Simulation summary

| crystal | system | functional | remark | net spin magnetic moment in charge state +2 [μB] |
|---|---|---|---|---|
| defect complex of W_Ga and H near the interface of amorphous SiO2 on amorphous InGaZnO4 | at a depth of 2.7 Å in amorphous InGaZnO4 from interface 1 | HSE | one site in one model | 0.00 |